Simulation summary

Compound; Space group; System; Functional; Result
monoclinic Hf3Se4Te2; C2/m, monoclinic; (100) plane strained biaxially by -4.5%; r²SCAN+D3(BJ); "DOS within ~0.2 eV of E_F 0.149 states/eV per atom; strain energy 25.65 meV per atom; mean in-plane normal stress in the tension-positive convention -2.771 GPa"
hexagonal MoVS2Se2; P-6m2, hexagonal; -; rVV10+SOC; "DOS within ~0.2 eV of E_F 0.409 states/eV per atom; maximum local spin moment 0.793 μB; highest atom-resolved orbital moment m_L in absolute value 0.008 μB"